Computed values

| crystal | space group | system | method | remark | formation energy E_f [eV] |
|---|---|---|---|---|---|
| KBBF (KBe2BO3F2) | #155 | neutral K monovacancy, 36-atom cell, from the pure elements | GGA-PBEsol | doubtful: it includes the strain energy of another functional's geometry | 6.4 |
| Sn3Si3N8 | Pm | neutral Xe interstitial, 28-atom cell, from the pure elements | GGA-PBEsol | - | 3.4 |
| ZrSn2S6 | - | neutral Sn vacancy in a sheet, 27-atom cell, from the pure elements | SCAN | doubtful: it includes the strain energy of another functional's geometry | 3.3 |
| YScTa2O8 | #3 | neutral O monovacancy (next to 2 Ta and 1 Y), 24-atom cell, from the pure elements | MACE-MPA-0 (machine-learned potential) | - | 6.3 |